[PBEsol at r2SCAN's lattice] zinc-blende GaAs [F-43m], B on Ga's site next to Sn on Ga's site, charge +1, Cs symmetry: mean B–As distance over 4 neighbors of the defect B atom in a 64-site cell with one k-point = 2.161 Å